Computed values

Calculations on ZrSi5C4Ge2 (Pmm2, #25) with PBEsol (remark: doubtful: it includes the strain energy of another functional's geometry) yield a formation energy from the elements of 0.15 eV/atom.